Computed values

[DFT-PBEsol] Mg2TiVRh4 (space group Fd-3m): calculated band gap = 0.0 eV
[G0W0 with spin-orbit coupling] HfCl4 (space group P2/c): calculated band gap = 6.6 eV